DFT results

According to DFT-r2SCAN, Bi1 Co1 La4 Sb1 (Amm2, No. 38) (+1.5% uniaxial deformation along [100]) has a longest La bond length in the first coordination shell of 2.948 Å and an avg. transverse strain ε_T of -0.305 %.
At the DFT-r2SCAN level, LaY3Co2In2 (Cm) (+1% biaxial strain in the (001) plane) shows a longest La bond length in the first coordination shell of 2.497 Å and an out-of-plane strain normal to (001) of -0.616 %.
According to DFT-r2SCAN, La2NiSb (Pnma) (+1% uniaxial strain along [001]) has a longest La bond length in the first coordination shell of 2.994 Å and an avg. transverse strain ε_T of -0.289 %.
At the DFT-HSE06 level, Al1 La1 O5 Ti1 (C2/c, No. 15) (under biaxial strain of +3% in the (001) plane) shows a longest La bond length in the first coordination shell of 2.642 Å and an out-of-plane strain normal to (001) of -1.772 %.
At the DFT-r2SCAN level, C1 Fe2 Ge2 La1 Y1 (Cm, No. 8) (+0.5% uniaxial deformation along [100]) shows a longest La bond length in the first coordination shell of 2.723 Å and an avg. transverse strain ε_T of -0.092 %.
At the DFT-r2SCAN level, Ge4 La3 Pd2 (C2/m, No. 12) (+0.5% uniaxial deformation along [010]) shows a longest La bond length in the first coordination shell of 3.369 Å and an avg. transverse strain ε_T of -0.183 %.
At the DFT-r2SCAN level, Cd1 Ir5 La2 Pt1 (Cm, No. 8) (under 20 GPa pressure) shows a longest La bond length in the first coordination shell of 3.705 Å and a ΔV/V_0 of -9.739 %.
At the DFT-HSE06 level, Ba1 La1 O6 Sr1 Ta1 (Cm, No. 8) (-1.5% uniaxial deformation along [001]) shows a longest La bond length in the first coordination shell of 2.413 Å and an avg. transverse strain ε_T of 0.537 %.
According to DFT-r2SCAN, Ga2 La1 Zn4 (Cmmm, No. 65) (under 10 GPa pressure) has a longest La bond length in the first coordination shell of 3.340 Å and a ΔV/V_0 of -9.387 %.
According to DFT-r2SCAN, As2 La8 S3 Sb3 (C2/m, No. 12) (-0.5% uniaxial deformation along [001]) has a longest La bond length in the first coordination shell of 3.190 Å and an avg. transverse strain ε_T of 0.147 %.
According to DFT-HSE06, La2AgAs2O (C2/m) (-0.8% uniaxial strain along [001]) has a longest La bond length in the first coordination shell of 2.483 Å and an avg. transverse strain ε_T of 0.258 %.
According to DFT-r2SCAN, Ba2 La1 O6 Ta1 (C2/m, No. 12) (-1% uniaxial deformation along [100]) has a longest La bond length in the first coordination shell of 2.387 Å and an avg. transverse strain ε_T of 0.292 %.